Boltzmann equation in the hybrid HSE06, with S's mass set to 12 run on zincblende CdS [F-43m], temperature: 300, mass of: S, mass: 12.0 finished: average κL at 300 K (HSE06 BTE, one element's mass modified) = 19.35 W/m·K, phonon thermal conductivity κph in the best heat-conducting direction at 300 K from HSE06 Boltzmann transport, with the mass of one atomic species altered = 19.35 W/m·K, lattice thermal conductivity along the least conductive direction at 300 K (BTE, HSE06, atomic mass of one element changed) = 19.35 W/m·K, κph along the most conductive direction divided by κph along the least conductive at 300 K (Peierls–Boltzmann equation, HSE06, one element's mass artificially changed) = 1.00, average isotopically pure lattice thermal conductivity at 300 K (BTE, HSE06, atomic mass of one element changed) = 20.51 W/m·K, mean frequency-normalised phonon broadening at 300 K from HSE06 Boltzmann transport with one element's atomic mass artificially changed = 1.20 %